Bi$_{5}$La$_{9}$O$_{5}$ (No. 85) by r2SCAN+rVV10 → shortest La–O bond length 2.34 angstrom, shortest La–Bi bond length 3.32 angstrom
La$_{8}$Rh$_{2}$Ru$_{3}$ (No. 12) by DFT (r2SCAN) → shortest La–Ru bond length 2.73 angstrom, shortest La–Rh bond length 2.84 angstrom
Na3Mg2PaTe6 (C2/m) by r2SCAN+rVV10 → shortest Mg–Te bond length 2.99 angstrom, shortest Pa–Te bond length 3.01 angstrom, shortest Na–Te bond length 3.19 angstrom
Au$_{2}$CuMn (No. 139) by DFT (r2SCAN) → shortest Cu–Au bond length 2.74 angstrom, shortest Mn–Au bond length 2.74 angstrom
MnS$_{3}$TlU (No. 63) by DFT (r2SCAN) → shortest Mn–S bond length 2.36 angstrom, shortest U–S bond length 2.78 angstrom, shortest Tl–S bond length 3.32 angstrom
Na2MoTe4O12 (C2/c) by DFT (r2SCAN) → shortest Mo–O bond length 1.74 angstrom, shortest Te–O bond length 1.84 angstrom, shortest Na–O bond length 2.34 angstrom
F$_{7}$Fr$_{3}$Ge (No. 127) by DFT (r2SCAN) → shortest Ge–F bond length 1.80 angstrom, shortest Fr–F bond length 3.09 angstrom
CsF$_{5}$Pb$_{2}$ (No. 139) by r2SCAN+rVV10 → shortest Pb–F bond length 2.31 angstrom, shortest Cs–F bond length 3.02 angstrom
AgCa$_{3}$O$_{4}$ (No. 65) by DFT (r2SCAN) → shortest Ag–O bond length 2.22 angstrom, shortest Ca–O bond length 2.30 angstrom
CoF$_{9}$Pb$_{2}$Rb$_{3}$ (No. 164) by r2SCAN+U → shortest Co–F bond length 2.04 angstrom, shortest Pb–F bond length 2.38 angstrom, shortest Rb–F bond length 3.17 angstrom
IrP$_{2}$Sc$_{6}$ (No. 189) by DFT (r2SCAN) → shortest Sc–Ir bond length 2.66 angstrom, shortest Sc–P bond length 2.74 angstrom
LaAlF6 (Fm-3m) by DFT (r2SCAN) → shortest Al–F bond length 1.81 angstrom, shortest La–F bond length 2.33 angstrom
Te$_{2}$WZr$_{6}$ (No. 189) by DFT (r2SCAN) → shortest Zr–W bond length 2.71 angstrom, shortest Zr–Te bond length 3.01 angstrom
Ho5PdBi2 (Pnma) by r2SCAN+rVV10 → shortest Ho–Pd bond length 2.81 angstrom, shortest Ho–Bi bond length 3.13 angstrom
AgCZr$_{2}$ (No. 166) by DFT (r2SCAN) → shortest Zr–C bond length 2.30 angstrom, shortest Zr–Ag bond length 3.05 angstrom
GePb$_{2}$S$_{4}$ (No. 14) by r2SCAN+rVV10 → shortest Ge–S bond length 2.20 angstrom, shortest Pb–S bond length 2.82 angstrom
BaCaInZn (No. 216) by DFT (r2SCAN) → shortest Ba–In bond length 3.46 angstrom, shortest Ba–Zn bond length 3.46 angstrom, shortest Ca–Zn bond length 3.46 angstrom
Cs3KCd2Br8 (P-3m1) by r2SCAN+rVV10 → shortest Cd–Br bond length 2.52 angstrom, shortest K–Br bond length 3.07 angstrom, shortest Cs–Br bond length 3.42 angstrom
perovskite barium metastannate by DFT (r2SCAN) → shortest Sn–O bond length 2.07 angstrom, shortest Ba–O bond length 2.92 angstrom
RbAg2MoBr8 (P-1) by r2SCAN+U+rVV10 → shortest Mo–Br bond length 2.54 angstrom, shortest Ag–Br bond length 2.67 angstrom, shortest Rb–Br bond length 3.34 angstrom
BiBr$_{5}$Pb (No. 11) by r2SCAN+rVV10 → shortest Bi–Br bond length 2.88 angstrom, shortest Pb–Br bond length 3.00 angstrom
AuLaSrTe$_{3}$ (No. 11) by r2SCAN+rVV10 → shortest Au–Te bond length 2.81 angstrom, shortest La–Te bond length 3.13 angstrom, shortest Sr–Te bond length 3.33 angstrom
CuMnS$_{2}$ (No. 51) by DFT (r2SCAN) → shortest Cu–S bond length 2.18 angstrom, shortest Mn–S bond length 2.39 angstrom
Ge12Si17P3 (P1) by DFT (r2SCAN) → shortest Si–P bond length 2.21 angstrom, shortest Ge–P bond length 2.32 angstrom, d$_{NN}$(Si–Si) 2.33 angstrom, shortest Ge–Si bond length 2.37 angstrom
AgIn$_{2}$Mg$_{6}$ (No. 12) by DFT (r2SCAN) → shortest Mg–Ag bond length 3.00 angstrom, shortest Mg–In bond length 3.03 angstrom
Zr3NiIr2ZnGa2 (Amm2) by DFT (r2SCAN) → shortest Ni–Ga bond length 2.46 angstrom, shortest Ni–Zn bond length 2.52 angstrom, shortest Ir–Ga bond length 2.70 angstrom, shortest Zr–Ir bond length 2.76 angstrom
At$_{3}$La (No. 63) by r2SCAN+rVV10 → shortest La–At bond length 3.29 angstrom
Pt$_{5}$Sc (No. 65) by DFT (r2SCAN) → shortest Sc–Pt bond length 2.76 angstrom, d$_{NN}$(Pt–Pt) 2.77 angstrom
Rb2TlHoF6 (I4/m) by DFT (r2SCAN) → shortest Ho–F bond length 2.15 angstrom, shortest Tl–F bond length 2.66 angstrom, shortest Rb–F bond length 2.88 angstrom
AgI$_{4}$Pu (No. 10) by r2SCAN+rVV10 → shortest Ag–I bond length 3.03 angstrom, shortest Pu–I bond length 3.06 angstrom
PdSnTe (No. 61) by DFT (r2SCAN) → shortest Pd–Sn bond length 2.67 angstrom, shortest Pd–Te bond length 2.71 angstrom
Ag$_{3}$CrS$_{4}$ (No. 31) by DFT (r2SCAN) → shortest Cr–S bond length 2.14 angstrom, shortest Ag–S bond length 2.50 angstrom